Simulation summary

Crystal & Space group & Theory & Result \\
\hline
dinickel boride & Fddd, orthorhombic & DFT-r2SCAN & stiffness coefficient c$_{11}$ 442 GPa; stiffness coefficient c$_{12}$ 204 GPa; stiffness coefficient c$_{13}$ 201 GPa; stiffness coefficient c$_{22}$ 377 GPa; stiffness coefficient c$_{23}$ 207 GPa; stiffness coefficient c$_{33}$ 469 GPa \\
barium strontium cobalt oxide BaSr$_3$Co$_4$O$_{12}$ & P1, triclinic & r2SCAN+U & stiffness coefficient c$_{44}$ 43.7 GPa; stiffness coefficient c$_{55}$ 33.1 GPa; stiffness coefficient c$_{66}$ 20.1 GPa; stiffness coefficient c$_{14}$ -1.2 GPa; stiffness coefficient c$_{15}$ -11.6 GPa; stiffness coefficient c$_{16}$ 1.2 GPa \\
intermetallic Y$_{11}$Sn$_{10}$ & I4/mmm, tetragonal & DFT-r2SCAN & stiffness coefficient c$_{11}$ 114 GPa; stiffness coefficient c$_{12}$ 52.2 GPa; stiffness coefficient c$_{13}$ 41.2 GPa; stiffness coefficient c$_{33}$ 104 GPa; stiffness coefficient c$_{44}$ 37.6 GPa; stiffness coefficient c$_{66}$ 50.2 GPa \\
ScAg3 & Pmmn & DFT-r2SCAN & stiffness coefficient c$_{44}$ 38.2 GPa; stiffness coefficient c$_{55}$ 30.0 GPa; stiffness coefficient c$_{66}$ 27.4 GPa \\
scandium titanium niobium nitride ScTi$_2$NbN$_4$ & P2/m, monoclinic & DFT-r2SCAN & stiffness coefficient c$_{46}$ 34.9 GPa \\
lead(II) hexacyanoferrate(II) & P$\bar{3}$, trigonal & r2SCAN+rVV10 & stiffness coefficient c$_{11}$ 69.4 GPa; stiffness coefficient c$_{12}$ 27.0 GPa; stiffness coefficient c$_{13}$ 21.5 GPa; stiffness coefficient c$_{33}$ 20.5 GPa; stiffness coefficient c$_{44}$ 27.9 GPa; stiffness coefficient c$_{14}$ 12.1 GPa \\
nickel iron oxide NiFeO$_3$ & R3, rhombohedral & r2SCAN+U & stiffness coefficient c$_{11}$ 331 GPa; stiffness coefficient c$_{12}$ 146 GPa; stiffness coefficient c$_{13}$ 120 GPa; stiffness coefficient c$_{33}$ 273 GPa; stiffness coefficient c$_{44}$ 92.3 GPa; stiffness coefficient c$_{14}$ 3.0 GPa \\
AlSeO$_4$F & C2/c, monoclinic & DFT-r2SCAN & stiffness coefficient c$_{44}$ 34.6 GPa; stiffness coefficient c$_{55}$ 78.7 GPa; stiffness coefficient c$_{66}$ 46.1 GPa; stiffness coefficient c$_{15}$ 10.0 GPa; stiffness coefficient c$_{25}$ 14.2 GPa; stiffness coefficient c$_{35}$ -1.7 GPa \\
copper titanium oxide Cu$_3$TiO$_4$ & C2/m, monoclinic & r2SCAN+U & stiffness coefficient c$_{11}$ 371 GPa; stiffness coefficient c$_{12}$ 103 GPa; stiffness coefficient c$_{13}$ 106 GPa; stiffness coefficient c$_{22}$ 273 GPa; stiffness coefficient c$_{23}$ 53.8 GPa; stiffness coefficient c$_{33}$ 95.8 GPa \\
Li$_6$NBr$_3$ & P2$_1$/c, monoclinic & DFT-r2SCAN & stiffness coefficient c$_{44}$ 20.1 GPa; stiffness coefficient c$_{55}$ 18.3 GPa; stiffness coefficient c$_{66}$ 9.2 GPa; stiffness coefficient c$_{15}$ -0.1 GPa; stiffness coefficient c$_{25}$ 4.7 GPa; stiffness coefficient c$_{35}$ -1.9 GPa \\
titanium tantalum carbide Ti$_5$TaC$_3$ & C2/m, monoclinic & DFT-r2SCAN & stiffness coefficient c$_{11}$ 396 GPa; stiffness coefficient c$_{12}$ 95.4 GPa; stiffness coefficient c$_{13}$ 152 GPa; stiffness coefficient c$_{22}$ 387 GPa; stiffness coefficient c$_{23}$ 98.4 GPa; stiffness coefficient c$_{33}$ 394 GPa \\
Sc$_4$Sb$_2$TeSe & P2/m, monoclinic & DFT-r2SCAN & stiffness coefficient c$_{44}$ 56.7 GPa; stiffness coefficient c$_{55}$ 57.4 GPa; stiffness coefficient c$_{66}$ 44.5 GPa; stiffness coefficient c$_{15}$ -18.9 GPa; stiffness coefficient c$_{25}$ 18.2 GPa; stiffness coefficient c$_{35}$ 0.8 GPa \\